Calculated properties

ordered Sc₀.₅Al₀.₅N in P4/mmm, no. 123, neutral Sc vacancy, 64-atom supercell; DFT (LDA) (remark: doubtful: the moment doesn't fit the electron count, so bands are partly filled on this k-mesh); net spin moment of the cell: 0.608 μB; largest spin moment on one atom: 0.153 μB
ordered Mg₀.₅Cd₀.₂₅Zn₀.₂₅O in P3m1, no. 156, neutral Mg vacancy (site 2 of 2), 32-atom supercell; DFT-PBEsol; net spin moment of the cell: 2 μB; largest spin moment on one atom: 0.387 μB
AsFe₂SbO₆ in R3m, no. 160, neutral O vacancy (2-fold site), 30-atom supercell; DFT-PBE (remark: doubtful: the moment doesn't fit the electron count, so bands are partly filled on this k-mesh); net spin moment of the cell: 0.940 μB; largest spin moment on one atom: 3.713 μB
ordered Ge₂.₅Si₀.₅N₄ in Pm, no. 6, In replacing Ge (site 3 of 5), In doping level: 20%; DFT-r2SCAN; net spin moment of the cell: 1 μB; largest spin moment on one atom: 0.262 μB
InYBa₂Te₅ in P2₁, no. 4, Sb replacing Te (next to 2 Y), 1-in-20 replacement; rev-vdW-DF2; net spin moment of the cell: 1.001 μB; largest spin moment on one atom: 0.224 μB
ordered Sc₀.₄In₀.₄Ga₀.₂N in Cm, no. 8, neutral N self-interstitial, 30-atom supercell; DFT-PBE; net spin moment of the cell: 1 μB; largest spin moment on one atom: 0.247 μB
inverse spinel magnesium orthotitanate in Imma, no. 74, Ag replacing Mg (4-fold site), 1-in-8 replacement; PBEsol+U (remark: doubtful); net spin moment of the cell: 0.319 μB; largest spin moment on one atom: 0.119 μB
WZrLi₂O₆ in R3, no. 146, N replacing O (site 1 of 2), N doping level: 8.33%; vdW-DF-C09; net spin moment of the cell: 1 μB; largest spin moment on one atom: 0.676 μB
ordered Ge₁.₅Si₁.₅N₄ in R3̄m, no. 166, neutral Si vacancy, 28-atom supercell; DFT-PBEsol (remark: doubtful: the moment doesn't fit the electron count, so bands are partly filled on this k-mesh); net spin moment of the cell: 1.244 μB; largest spin moment on one atom: 0.100 μB
CsCNS in Pnma, no. 62, Ga replacing C, 1-in-8 replacement; DFT-PBEsol; net spin moment of the cell: 1 μB; largest spin moment on one atom: 0.540 μB
MnLi₂F₄ in Cmmm, no. 65, neutral Mn-on-Li antisite, 28-atom supercell; DFT-PBEsol; net spin moment of the cell: 24 μB; largest spin moment on one atom: 4.538 μB
ordered Ge₀.₂₅Si₀.₇₅O₂ in C2/m, no. 12, N replacing O (site 1 of 3), N doping level: 4.17%; PBE+D3(BJ); net spin moment of the cell: 1 μB; largest spin moment on one atom: 0.289 μB